First-principles data

Task: estimate the DFT-r2SCAN result for PtNb4Ta5 [P4/mmm].
Answer: formation energy -0.14 eV per atom